Simulation summary

| Crystal | Case | Method | Remark | Bader charge of the attacked Se [e] | Bader charge of the leaving Se [e] |
|---|---|---|---|---|---|
| GeSe2 (amorphous) | reaction Se-Se + HF → Se-F + H-Se of one molecule with one Se-Se bond, at one 2.31 Å bond picked as typical, with the attacked Se bonded to 1 Se and 1 Ge, and the leaving Se to 1 Se and 1 Ge at an angle of 100° to the bond, before the molecule comes | r2SCAN+rVV10 | a learned potential made the glass | -0.17 | -0.20 |